Simulation summary

DFT-PBEsol run on (100) ordered PbS0.5Se0.5 surface [P4/nmm, #129], 6.4 Å film finished: E_surf = 0.51 J/m^2
PET-OMAD-S (machine-learned potential) run on (110) ScAg2 surface [I4/mmm, #139], 10.1 Å film finished: E_surf = 1.20 J/m^2
DFT-PBE run on AuGa2 [Fm-3m], (111) surface, 14.3 Å film finished: E_surf = 0.60 J/m^2
PBE+D3(BJ) run on (010) La2OS2 surface [Pnma, #62], 6.1 Å film (remark: doubtful: it includes the strain energy of another functional's geometry) finished: E_surf = 1.18 J/m^2